Task: estimate the DFT (r2SCAN) result for ScPtTe in P3̄m1, trigonal.
Answer: net magnetic moment μ 0.00 μ_B/atom

Q: What does DFT (r2SCAN) give for SnTi₂B₂ in P6̄m2, hexagonal?
A: The net magnetic moment μ is 0.00 μ_B/atom.

Task: estimate the DFT (r2SCAN) result for Au₂PdSe in Cmcm, orthorhombic.
Answer: net magnetic moment μ 0.00 μ_B/atom

Q: What does r²SCAN+rVV10 give for Bi₁₇GdTe₁₇Se₁₈S in P1, triclinic (remark: the magnetic order is undecided)?
A: The net magnetic moment μ is 0.13 μ_B/atom.